Computed values

adlayer of dmbd on Al/Ru-terminated RuAl(110), 1.77 nm² cell, dmbd: 2,3-dimethylbutadiene by r2SCAN+rVV10//rev-vdW-DF2 (remark: not checked against measurements; the slab's lower magnetic state isn't used) → coverage-averaged adsorption energy at 0.6/nm², per adsorbate, negative when stable -2.45 eV, coverage-averaged adsorption energy at 1.1/nm², per adsorbate, negative when stable -2.47 eV, coverage-averaged adsorption energy at 1.7/nm², per adsorbate, negative when stable -2.48 eV, coverage-averaged adsorption energy at 2.3/nm², per adsorbate, negative when stable -2.39 eV, coverage-averaged adsorption energy at 3.9/nm², per adsorbate, negative when stable -1.16 eV
amorphous Ga-Zn oxide (Ga:Zn = 1:1), Ga atom (neighbours O at 1.82, 1.85 and 1.86 Å; H at 1.65 Å; nearest metal Zn at 3.03 Å; 1.65 Å from the defect) at an O vacancy holding one H (charge +1; as H on metal; the missing O was bonded to 2 Ga and 1 Zn; nearest metals Zn at 1.9 Å, Ga at 2.0 Å, Ga at 3.1 Å, Zn at 3.3 Å and Zn at 3.5 Å) by r2SCAN meta-GGA (remark: not checked against measurements; a learned potential made the glass; without the cell's charged background, about 0.2 eV higher per unit of positive charge; with the core hole its sign may differ) → Ga 1s binding energy shift without final-state effects, relative to the Ga average in the defect-free film 0.32 eV, initial-state Ga 1s core-level binding energy shift relative to the same atom in the defect-free structure 0.26 eV
Ti(NH2)3-NHTi(NH2)3 dissolved in water, reactant state, dash marks the bond to be attacked by B3LYP-D4/C-PCM → Ti(central)–N(leaving) bond length 1.759 Å
Zn2SnO4 [P4122], Na on Sn's site by r2SCAN meta-GGA (remark: this charge state isn't settled) → Na local moment for q = 0 (PAW sphere) 0.00 μ_B, Na local moment for q = -2 (PAW sphere) 0.00 μ_B
zincblende indium phosphide [F-43m], In_P, charge +2, spin 1, about C3v symmetry, nucleus: In with 4 In at 2.85 to 3.34 Å, part of the defect and with the most spin by HSE06 hybrid DFT (remark: the ground state is unsure; the isotropic part lacks core polarization) → smallest-magnitude principal value of the ¹¹⁵In hyperfine tensor -200 MHz, intermediate-magnitude principal value of the ¹¹⁵In hyperfine tensor -200 MHz, ¹¹⁵In HFC tensor principal value of greatest magnitude -451 MHz
gas-phase ion-pair formation e⁻ + BH(NMe2) → BH⁻ + NMe2⁺ (rearranged) + e⁻ by ωB97M-V//ωB97X-D3(BJ) (remark: not checked against measurements) → thermochemical threshold Eth(0 K) 10.19 eV
interstitial H in amorphous In2O3 (in cells of 150 atoms) by HSE06 hybrid DFT (remark: a learned potential made the glass; not checked against measurements; the RPA puts such levels lower in energy) → inter-sample SD of the (+1/-1) defect transition level from each charge state's minimum-energy site (non-hydride configurations excluded at q = -1) 0.08 eV
a single Na adatom on Rh(110) by transition-state theory on PBEsol (remark: the same calculation in r2SCAN+rVV10 missed its lab check on barriers) → site-to-site jump frequency per path along the easiest direction at 25 °C 3.3e+10 s⁻¹, site-to-site jump frequency per path along the easiest direction at 100 °C 7.4e+10 s⁻¹
dissociation of adsorbed SiHCl3 into SiCl3* and H* on the Ni/Si-terminated (111) surface of NiSi at an EtCp precoverage of 1.9 nm⁻², surface cell area 1.54 nm² by RPBE//rev-vdW-DF2 (remark: the saddle is mainly another motion than the bond's breaking; the reactant is unbound in this method, so this means little) → activation energy from the adsorbed reactant 0.36 eV
amorphous SiO2 with an OH coverage of 4.1 nm⁻², etch step (*O)2Si(OH)2 + HF(g) + HF(g) → (*O)2SiF(OH) + HF(g) + H2O(g) (HF replacing OH, with a second HF as the proton's relay), starting geometry around one Si atom: Si-O bonds of 1.60, 1.63, 1.64 and 1.64 Å, in a cell of 1.45 nm² by ωB97M-V//r2SCAN+rVV10 (remark: r2SCAN+rVV10 missed its lab check on barriers; a higher saddle may lie on the way; one patch of a glass that a learned potential made; one site of one small amorphous model; the surface is metastable, as it has a lower form) → E(TS) − E(adsorbed state) 0.76 eV, transition-state energy relative to the separated reactants -0.36 eV, activation energy of the reverse reaction, measured from the adsorbed products 0.67 eV, Ea,overall (largest rise from any state to a later one, incl. desorption) 0.91 eV
additional Br atom in a-W2N, in one cell, at the most stable site, with nearby atoms W 2.55, W 2.68, W 2.73, N 2.89, W 2.93, W 2.95, W 3.21 Å away, without zero-point energy by r2SCAN meta-GGA (remark: not checked against measurements; a site's energy may be too low, if the glass itself settled; a most stable site has a host atom moved to another place, and a lower one may have been missed; a learned potential made the glass) → lowest site solution energy per atom referenced to gaseous Br2 0.98 eV
second intermediate in the aqueous cleavage of the Si-N bond of Si(OH)2F-NHSiH3 (a cluster model of silicon nitride) by F⁻ with NH4⁺, 3 further explicit waters, etchant at 1 mol/L, its parts already together, associative path; at this point: adduct by B3LYP-D4/C-PCM → Si(central)–N(leaving) bond length 2.026 Å
isolated Mg atom dissolved interstitially in a-C:H (H atomic fraction 36%), averaged over the lowest-energy site in each cell by r2SCAN+rVV10 on r2SCAN geometries (remark: not checked against measurements; the glass is a bond-switching model; charge or spin leaves the guest in some cells) → (+/0) level relative to the valence band maximum 0.70 eV
bixbyite yttria, Zn_Y, Y site surrounded by 6 O atoms averaging 2.28 Å away, m_tot(q = -2) = 1 μB, m_tot(q = -3) = 0 μB by r2SCAN meta-GGA (remark: it has rearranged away from the named sites; one charge is never the lowest (negative U); this method missed its lab check) → (2−/3−) level relative to the valence band maximum 4.39 eV, (2−/3−) level's depth below the conduction band minimum 0.28 eV
clean gold (111) surface, ordered monolayer of the amine C18H39N (R-NH2 → RNH2*, R = octadecyl), grafting density 4.58 molecules/nm², 1 per simulation cell by rev-vdW-DF2 (remark: this kind of calculation missed its lab check; such changes were mostly too negative; without the herringbone reconstruction) → work function change upon coating -2.65 eV
loss of CH3 from adsorbed AlH(CH3)2, giving AlH(CH3)* and CH3*, on Al-terminated Al3Ta(110) already carrying 3.6 N(CH3)2 per nm², surface cell area 1.4 nm² by optB88-vdW//rev-vdW-DF2 (remark: the same calculation in rev-vdW-DF2 missed its lab check on clean surfaces' barriers; the layer rearranges into a higher form than its reference, and a lower one may exist; only an estimate, as no saddle converged) → activation energy from the adsorbed reactant 0.19 eV, ETS(covered) − ETS(clean), both relative to the gas phase 0.29 eV